Calculated properties

HSE06 predicts that the (11-20) surface of CsBiSTe (R3m) (10.9 Å film) has a computed bandgap energy of 1.97 eV. HSE12 predicts that Ta substituting for V in ZnV2O4 (I41/amd) (1 in 8) (remark: not the ground state) has a near-Fermi-level density of states (DOS, window half-width ≈ 0.4 eV) of 0.064 states/eV per atom, a spin polarisation near the Fermi level of 99.97 %, a net spin magnetisation per cell of 16 μB and a largest atomic spin magnetic moment of 2.316 μB.